{"compound": "OsZnSi", "space_group": "Fdd2", "system": "(111) surface", "method": "r²SCAN", "remark": "may be polar", "E_surf [J/m^2]": 1.95}
{"compound": "Sr3Be2ZnSi3(112)", "space_group": "Cmcm", "method": "r²SCAN", "E_surf [J/m^2]": 1.05}
{"compound": "BaAg2GeS4", "space_group": "I-42m", "system": "(001) surface", "method": "r2SCAN+rVV10", "remark": "may be polar", "E_surf [J/m^2]": 0.87}
{"compound": "MgTaCoZn(100)", "space_group": "F-43m", "system": "without spin polarization", "method": "r²SCAN", "remark": "may be polar", "E_surf [J/m^2]": 1.39}
{"compound": "Mg2MnTiN4(10-1)", "space_group": "P2/m", "method": "GGA-PBEsol", "E_surf [J/m^2]": 1.21}
{"compound": "Li2HoYTe4", "space_group": "P3m1", "system": "(11-20) surface", "method": "r2SCAN+rVV10", "E_surf [J/m^2]": 0.65}
{"compound": "TiMo3C4(10-11)", "space_group": "R3m", "method": "r²SCAN", "E_surf [J/m^2]": 3.42}
{"compound": "ZnGa5HfN7", "space_group": "Cm", "system": "(110) surface", "method": "r²SCAN", "remark": "may be polar", "E_surf [J/m^2]": 2.09}
{"compound": "BeSe(10-11)", "space_group": "R3m", "method": "r²SCAN", "E_surf [J/m^2]": 0.65}
{"compound": "Er2Pt9Ga3", "space_group": "Cmcm", "system": "(100) surface", "method": "r²SCAN", "E_surf [J/m^2]": 1.60}
{"compound": "Mg2NiRhSb2(201)", "space_group": "P-4m2", "system": "without spin polarization", "method": "r²SCAN", "E_surf [J/m^2]": 1.08}
{"compound": "Fe2PN3(100)", "space_group": "Cmc2_1", "method": "r²SCAN", "remark": "may be polar", "E_surf [J/m^2]": 1.78}